Calculated properties

TiRhCuGa [F-43m], (111)-plane biaxial strain: -1.2%; r2SCAN+rVV10; density of electronic states g(E) within roughly 0.2 eV on either side of the Fermi level 0.741 states/eV per atom; avg. Fermi velocity vF 3.046 10⁵ m/s; E_strain 3.889 meV per atom; ⟨σ∥⟩ (tension positive) -3.830 GPa